Calculated properties

an O vacancy with added H near the interface of amorphous HfO2 on amorphous In3GaZn2O8, 6.4 Å into the amorphous In3GaZn2O8 from interface 1
functional: HSE
remark: one site in one model; shallow levels aren't counted; the passivant doesn't stay bonded at the defect; a nearby site is lower; a lower state of another sort isn't counted
stable charge across the gap of amorphous In3GaZn2O8: 3 e

O-vacancy defect near the interface of an amorphous Al2O3 film on amorphous In3GaZn2O8, distance to interface 2 = 4.2 Å, in a-In3GaZn2O8, In coordination number 3
functional: r²SCAN
remark: one site in one model; shallow levels aren't counted; the defect moves or rebonds away from this site; a lower structure may be missing
stable charge across the gap of amorphous In3GaZn2O8: 2 e